First-principles data

| compound | space group | case | method | remark | isotropic ²⁷Al hyperfine coupling a [MHz] | axial ²⁷Al hyperfine coupling b (A∥ = a + 2b) [MHz] |
|---|---|---|---|---|---|---|
| α-Al2O3 | R-3c | F on O's site next to Zn on Al's site, charge -1, spin 1/2, about C1 symmetry, nucleus: Al with 5 O at 1.81 to 2.02 Å and 1 F at 2.10 Å, 2.84 Å from the atom with the most spin | hybrid DFT (HSE06) | this charge is never the stable one; the isotropic part lacks core polarization | 56.0 | 3.95 |
| wurtzite aluminium nitride | - | N vacancy complexed with Ge incorporated on the Al sublattice, charge -3, spin 1/2, about Cs symmetry, nucleus: Al with 3 N at 1.90 to 1.93 Å and 1 Ge at 2.34 Å, 2.34 Å from the atom with the most spin, mean of 2 alike | DD-PBE0 on HSE06 geometries | the isotropic part lacks core polarization | 102 | 9.60 |